First-principles data

crystal	symmetry	system	functional	specific surface energy [J m⁻²]
VWSi4	C2/m	(110) surface, 11.7 Å film	PET-OMAD-S (machine-learned potential)	2.4